Task: estimate the r2SCAN result for Zr$_4$Rh$_3$Cu (space group Pmmm, orthorhombic).
Answer: free-carrier plasma energy without interband screening 5.22 eV, minimum unscreened ħω_p over polarizations 4.28 eV, energy of the lowest plasmon mode 12.39 eV, plasmonic figure of merit −ε′/ε″ at 633 nm 0.66, solar absorptivity of the opaque material 38 % and visible light transmittance of a 10 nm film 42 %

Task: estimate the r2SCAN result for Sr$_2$MgRh$_4$P$_3$ (space group P-4m2, tetragonal).
Answer: free-carrier plasma energy without interband screening 3.39 eV, minimum unscreened ħω_p over polarizations 3.28 eV, energy of the lowest plasmon mode 16.62 eV, solar absorptivity of the opaque material 45 %, visible light transmittance of a 10 nm film 29 % and hyperbolic bandwidth 0.00 eV

Q: What does r2SCAN give for Sc2InAl2 (space group P4/mbm)?
A: The free-carrier plasma energy without interband screening is 2.94 eV, the minimum unscreened ħω_p over polarizations is 2.53 eV, the energy of the lowest plasmon mode is 14.03 eV, the solar absorptivity of the opaque material is 42 %, the visible light transmittance of a 10 nm film is 22 % and the hyperbolic bandwidth is 0.00 eV.

Task: estimate the r2SCAN result for Pt$_7$InSb$_2$ (space group I4/mmm, tetragonal).
Answer: free-carrier plasma energy without interband screening 5.02 eV, minimum unscreened ħω_p over polarizations 4.73 eV, plasmonic figure of merit −ε′/ε″ at 633 nm 0.38, solar absorptivity of the opaque material 36 %, visible light transmittance of a 10 nm film 21 % and hyperbolic bandwidth 0.00 eV

Q: What does r2SCAN give for Zr$_4$ZnC$_2$Sb (space group P-6m2, hexagonal)?
A: The free-carrier plasma energy without interband screening is 3.67 eV, the minimum unscreened ħω_p over polarizations is 2.23 eV, the energy of the lowest plasmon mode is 16.56 eV, the plasmonic figure of merit −ε′/ε″ at 633 nm is 0.47, the solar absorptivity of the opaque material is 43 % and the visible light transmittance of a 10 nm film is 38 %.

Task: estimate the r2SCAN result for Ta$_4$Nb$_3$Pt (space group P4/mmm, tetragonal).
Answer: free-carrier plasma energy without interband screening 6.15 eV, energy of the lowest plasmon mode 22.10 eV, plasmonic figure of merit −ε′/ε″ at 633 nm 0.21, solar absorptivity of the opaque material 34 %, visible light transmittance of a 10 nm film 18 % and hyperbolic bandwidth 0.00 eV

Task: estimate the r2SCAN result for YIr$_2$Ga$_2$ (space group I4/mmm, tetragonal).
Answer: free-carrier plasma energy without interband screening 5.56 eV, minimum unscreened ħω_p over polarizations 5.31 eV, energy of the lowest plasmon mode 14.83 eV, plasmonic figure of merit −ε′/ε″ at 633 nm 0.09, solar absorptivity of the opaque material 38 % and visible light transmittance of a 10 nm film 23 %

Q: What does r2SCAN give for Zr$_2$AuGa$_2$ (space group C2/m, monoclinic)?
A: The free-carrier plasma energy without interband screening is 3.20 eV, the minimum unscreened ħω_p over polarizations is 2.86 eV, the energy of the lowest plasmon mode is 14.88 eV, the solar absorptivity of the opaque material is 46 %, the visible light transmittance of a 10 nm film is 29 % and the hyperbolic bandwidth is 0.00 eV.

Task: estimate the r2SCAN result for Sr$_2$Pt$_2$Al (space group Fdd2, orthorhombic).
Answer: free-carrier plasma energy without interband screening 2.64 eV, minimum unscreened ħω_p over polarizations 2.03 eV, energy of the lowest plasmon mode 11.39 eV, plasmonic figure of merit −ε′/ε″ at 633 nm 0.45, solar absorptivity of the opaque material 42 % and visible light transmittance of a 10 nm film 38 %

Q: What does r2SCAN give for Sr$_2$ZnIn$_7$ (space group P-4m2, tetragonal)?
A: The free-carrier plasma energy without interband screening is 4.58 eV, the minimum unscreened ħω_p over polarizations is 2.47 eV, the energy of the lowest plasmon mode is 10.97 eV, the solar absorptivity of the opaque material is 37 %, the visible light transmittance of a 10 nm film is 15 % and the hyperbolic bandwidth is 0.15 eV.

Task: estimate the r2SCAN result for LaMg$_4$ (space group Immm, orthorhombic).
Answer: free-carrier plasma energy without interband screening 4.26 eV, minimum unscreened ħω_p over polarizations 3.47 eV, energy of the lowest plasmon mode 11.05 eV, plasmonic figure of merit −ε′/ε″ at 633 nm 1.0, solar absorptivity of the opaque material 27 % and visible light transmittance of a 10 nm film 24 %

Task: estimate the r2SCAN result for SmRuAsO (space group P4/nmm, tetragonal).
Answer: free-carrier plasma energy without interband screening 2.74 eV, minimum unscreened ħω_p over polarizations 0.36 eV, energy of the lowest plasmon mode 16.46 eV, solar absorptivity of the opaque material 61 %, visible light transmittance of a 10 nm film 26 % and hyperbolic bandwidth 0.32 eV

Task: estimate the r2SCAN result for Y$_4$Pd$_2$Cu (space group R-3m, rhombohedral).
Answer: free-carrier plasma energy without interband screening 3.71 eV, energy of the lowest plasmon mode 11.38 eV, plasmonic figure of merit −ε′/ε″ at 633 nm 0.58, solar absorptivity of the opaque material 40 %, visible light transmittance of a 10 nm film 50 % and hyperbolic bandwidth 0.00 eV

Task: estimate the r2SCAN result for LaAu$_2$ (space group P6/mmm, hexagonal).
Answer: free-carrier plasma energy without interband screening 4.98 eV, minimum unscreened ħω_p over polarizations 4.25 eV, energy of the lowest plasmon mode 2.98 eV, transparency bandwidth above the plasmon resonance 0.00 eV, plasmonic figure of merit −ε′/ε″ at 633 nm 1.1 and solar absorptivity of the opaque material 38 %

Task: estimate the r2SCAN result for NbCrPt$_2$ (space group P4/mmm, tetragonal).
Answer: free-carrier plasma energy without interband screening 5.07 eV, minimum unscreened ħω_p over polarizations 4.57 eV, energy of the lowest plasmon mode 13.29 eV, solar absorptivity of the opaque material 40 %, visible light transmittance of a 10 nm film 13 % and hyperbolic bandwidth 0.00 eV

Task: estimate the r2SCAN result for CaRh$_6$Si$_3$As (space group P-6m2, hexagonal).
Answer: free-carrier plasma energy without interband screening 3.31 eV, energy of the lowest plasmon mode 20.08 eV, solar absorptivity of the opaque material 47 %, visible light transmittance of a 10 nm film 22 %, hyperbolic bandwidth 0.00 eV and avg. Im ε$_{inter}$ for λ from 800 to 2500 nm 29

Task: estimate the r2SCAN result for TbPtGe2 (space group Immm).
Answer: free-carrier plasma energy without interband screening 3.49 eV, minimum unscreened ħω_p over polarizations 2.48 eV, energy of the lowest plasmon mode 16.67 eV, solar absorptivity of the opaque material 49 %, visible light transmittance of a 10 nm film 25 % and hyperbolic bandwidth 0.00 eV

Q: What does r2SCAN give for HfNbMo14 (space group Cmmm)?
A: The free-carrier plasma energy without interband screening is 7.06 eV, the minimum unscreened ħω_p over polarizations is 6.69 eV, the energy of the lowest plasmon mode is 11.13 eV, the plasmonic figure of merit −ε′/ε″ at 633 nm is 0.05, the solar absorptivity of the opaque material is 33 % and the visible light transmittance of a 10 nm film is 14 %.

Q: What does r2SCAN give for ScIrZn2 (space group I4/mmm)?
A: The free-carrier plasma energy without interband screening is 5.53 eV, the minimum unscreened ħω_p over polarizations is 4.59 eV, the energy of the lowest plasmon mode is 6.28 eV, the solar absorptivity of the opaque material is 48 %, the visible light transmittance of a 10 nm film is 22 % and the hyperbolic bandwidth is 0.07 eV.

Q: What does r2SCAN give for TaNi$_2$Zn (space group Fm-3m, cubic)?
A: The free-carrier plasma energy without interband screening is 4.34 eV, the energy of the lowest plasmon mode is 16.02 eV, the solar absorptivity of the opaque material is 46 %, the visible light transmittance of a 10 nm film is 20 % and the avg. Im ε$_{inter}$ for λ from 800 to 2500 nm is 31.

Task: estimate the r2SCAN result for La$_2$Pd$_4$AgSb$_3$ (space group P-4m2, tetragonal).
Answer: free-carrier plasma energy without interband screening 3.52 eV, minimum unscreened ħω_p over polarizations 2.15 eV, energy of the lowest plasmon mode 12.04 eV, solar absorptivity of the opaque material 49 %, visible light transmittance of a 10 nm film 32 % and hyperbolic bandwidth 0.00 eV

Q: What does r2SCAN give for MgNi6In8 (space group R-3)?
A: The free-carrier plasma energy without interband screening is 4.67 eV, the minimum unscreened ħω_p over polarizations is 4.18 eV, the energy of the lowest plasmon mode is 12.55 eV, the solar absorptivity of the opaque material is 45 %, the visible light transmittance of a 10 nm film is 25 % and the hyperbolic bandwidth is 0.00 eV.

Task: estimate the r2SCAN+rVV10 result for Sr$_3$BiS$_4$ (space group I4/mmm, tetragonal).
Answer: free-carrier plasma energy without interband screening 4.11 eV, minimum unscreened ħω_p over polarizations 0.13 eV, energy of the lowest plasmon mode 2.23 eV, transparency bandwidth above the plasmon resonance 0.91 eV, solar absorptivity of the opaque material 49 % and visible light transmittance of a 10 nm film 96 %

Q: What does r2SCAN give for Zr$_3$Ir$_2$ (space group P-3m1, trigonal)?
A: The free-carrier plasma energy without interband screening is 4.43 eV, the minimum unscreened ħω_p over polarizations is 4.21 eV, the energy of the lowest plasmon mode is 13.27 eV, the solar absorptivity of the opaque material is 47 %, the visible light transmittance of a 10 nm film is 27 % and the hyperbolic bandwidth is 0.00 eV.

Task: estimate the r2SCAN result for La$_2$Rh$_2$Zn$_{15}$ (space group R-3m, rhombohedral).
Answer: free-carrier plasma energy without interband screening 3.44 eV, minimum unscreened ħω_p over polarizations 3.00 eV, energy of the lowest plasmon mode 13.03 eV, plasmonic figure of merit −ε′/ε″ at 633 nm 0.48, solar absorptivity of the opaque material 32 % and visible light transmittance of a 10 nm film 23 %

Q: What does r2SCAN give for ScCoRu$_2$C (space group P4/mmm, tetragonal)?
A: The free-carrier plasma energy without interband screening is 3.11 eV, the minimum unscreened ħω_p over polarizations is 2.95 eV, the energy of the lowest plasmon mode is 14.02 eV, the solar absorptivity of the opaque material is 48 %, the visible light transmittance of a 10 nm film is 19 % and the hyperbolic bandwidth is 0.00 eV.

Task: estimate the r2SCAN result for TaW (space group C2/m, monoclinic).
Answer: free-carrier plasma energy without interband screening 7.01 eV, minimum unscreened ħω_p over polarizations 6.46 eV, plasmonic figure of merit −ε′/ε″ at 633 nm 0.05, solar absorptivity of the opaque material 36 %, visible light transmittance of a 10 nm film 22 % and avg. Im ε$_{inter}$ for λ from 800 to 2500 nm 25

Task: estimate the r2SCAN result for La$_2$Zn$_5$Si$_3$ (space group P-4m2, tetragonal).
Answer: free-carrier plasma energy without interband screening 2.79 eV, minimum unscreened ħω_p over polarizations 2.36 eV, energy of the lowest plasmon mode 13.60 eV, plasmonic figure of merit −ε′/ε″ at 633 nm 0.27, solar absorptivity of the opaque material 35 % and visible light transmittance of a 10 nm film 16 %

Q: What does r2SCAN give for BaMg$_4$Sn$_8$ (space group I4/mmm, tetragonal)?
A: The free-carrier plasma energy without interband screening is 5.25 eV, the minimum unscreened ħω_p over polarizations is 5.19 eV, the energy of the lowest plasmon mode is 12.33 eV, the plasmonic figure of merit −ε′/ε″ at 633 nm is 0.78, the solar absorptivity of the opaque material is 23 % and the visible light transmittance of a 10 nm film is 15 %.

Task: estimate the r2SCAN result for Mg$_6$In$_2$N (space group P4/mmm, tetragonal).
Answer: free-carrier plasma energy without interband screening 5.19 eV, minimum unscreened ħω_p over polarizations 4.94 eV, energy of the lowest plasmon mode 12.20 eV, plasmonic figure of merit −ε′/ε″ at 633 nm 0.37, solar absorptivity of the opaque material 32 % and visible light transmittance of a 10 nm film 19 %

Q: What does r2SCAN give for Y$_6$P$_5$Se (space group C2/m, monoclinic)?
A: The free-carrier plasma energy without interband screening is 3.45 eV, the energy of the lowest plasmon mode is 1.05 eV, the transparency bandwidth above the plasmon resonance is 0.55 eV, the solar absorptivity of the opaque material is 64 %, the visible light transmittance of a 10 nm film is 44 % and the hyperbolic bandwidth is 0.00 eV.

Task: estimate the r2SCAN result for Sr$_3$Cu$_4$As$_4$ (space group P-3m1, trigonal).
Answer: free-carrier plasma energy without interband screening 2.77 eV, minimum unscreened ħω_p over polarizations 0.50 eV, energy of the lowest plasmon mode 13.77 eV, solar absorptivity of the opaque material 61 %, visible light transmittance of a 10 nm film 37 % and hyperbolic bandwidth 0.56 eV